[vdW-DF3-opt2] AlZn2Pt4La(10-10) slab (space group R-3m), film thickness 6.2 Å (remark: doubtful: it includes the strain energy of another functional's geometry): E_surf = 1.60 J/m^2
[MACE-MPA-0 (machine-learned potential)] La3Pt2Cu4 (space group C2/m), (110) surface, 7.9 Å film: E_surf = 1.06 J/m^2
[GGA-PBEsol] Co2Mo(001) slab (space group Cmcm), film thickness 8.2 Å: E_surf = 2.96 J/m^2
[r²SCAN] Ru3Ta2(110) slab (space group I4/mmm), film thickness 4.5 Å: E_surf = 2.34 J/m^2
[mBEEF] Ag2GeTe3(010) slab (space group Cc), film thickness 6.7 Å (remark: doubtful: it includes the strain energy of another functional's geometry): E_surf = 0.27 J/m^2
[PET-OMAD-S (machine-learned potential)] Ta4CS5(100) slab (space group C2/m), film thickness 21.9 Å: E_surf = 0.32 J/m^2
[GGA-PBEsol] Sr2PdAg (space group Fm-3m), (110) surface, 13.2 Å film: E_surf = 0.60 J/m^2
[PBEsol+SOC] PdBaAs(11-20) slab (space group P-6m2), film thickness 6.5 Å: E_surf = 0.92 J/m^2
[HISS] VHfO4(001) slab (space group P21/c), film thickness 14.6 Å (remark: doubtful: it includes the strain energy of another functional's geometry): E_surf = 1.26 J/m^2
[DFT-LDA] Rh2Sc3(0001) slab (space group P-3m1), film thickness 5.5 Å (remark: doubtful: it includes the strain energy of another functional's geometry): E_surf = 1.08 J/m^2
[r²SCAN] Pd2Ge3(001) slab (space group Pnma), film thickness 12.6 Å: E_surf = 1.13 J/m^2
[GGA-PBEsol] AgNiF2(11-20) slab (space group R-3m), film thickness 4.4 Å: E_surf = 0.70 J/m^2
[DFT-LDA] Cu8BaP4(100) slab (space group P-1), film thickness 15.1 Å (remark: doubtful: it includes the strain energy of another functional's geometry): E_surf = 1.37 J/m^2
[r²SCAN] InRbPo(001) slab (space group Cmcm), film thickness 5.5 Å: E_surf = 0.27 J/m^2
[r²SCAN+rVV10] AuNi3Sn3 (space group Cm), (010) surface, 6.0 Å film (remark: doubtful: it includes the strain energy of another functional's geometry): E_surf = 1.44 J/m^2
[HSE12] ScYN2(10-10) slab (space group R-3m), film thickness 6.7 Å (remark: doubtful: it includes the strain energy of another functional's geometry): E_surf = 3.08 J/m^2